formula, space group, method, bulk modulus B [GPa]
Heusler Fe2TiSn, Fm-3m, r2SCAN, 132
Mn(AsF6)2 (manganese(II) hexafluoroarsenate), R-3, r2SCAN+U+rVV10, 24
SrTiTeO6, P312, r2SCAN, 103
Tl2TiO5, Pnma, r2SCAN, 157
Ag2Al2Sn3GeS8, P21, r2SCAN+rVV10, 41
Be4SeS3, Pmn2_1, r2SCAN, 92
SrPdIn2, Cmcm, r2SCAN, 52
Mg4Ir7As6, Im-3m, r2SCAN, 174